formula	case	theory	remark	Ea from the adsorbed reactant [eV]
reaction Ru(hfac)* → Ru* + hfac* on Ru(0001)	hfac: hexafluoroacetylacetonate	r2SCAN+rVV10//rev-vdW-DF2	the same calculation in rev-vdW-DF2 missed its lab check; an earlier saddle may be higher	0.31